Computed values

formula & symmetry & system & functional & remark & result \\
\hline
vacancy-ordered double perovskite rubidium hexachloroplatinate(IV) & - & +0.5% biaxial strain in the (001) plane & MS-PBEl & doubtful: the result may have an error that comes from the set-up or the analysis & mean electron effective mass 0.79 m_e \\
intermetallic ZrRuCoAl & F-43m, no. 216 & - & r2SCAN-L & - & density of states within about 0.2 eV of the Fermi level 0.113 states/eV per atom \\